* gray tin (tin), under uniaxial strain of -1.6% in the [001] direction: DFT-PBE ρ 5.376 g/cm3, mean nearest-neighbour distance 2.877 Å, distance from tin to the closest atom in its first coordination shell 2.877 Å, longest Sn bond length in the first coordination shell 2.877 Å, mean transverse strain ε_trans 0.537 % [measured: unstrained Sn (gray, Fd-3m): density = 5.76 g/cm³]
* K2LiSbCl6 in Fm-3m: DFT-r2SCAN ρ 2.563 g/cm3, mean nearest-neighbour distance 2.751 Å, cell parameter a 10.28 Å, average Li-site bond length (6 nearest neighbors) 2.516 Å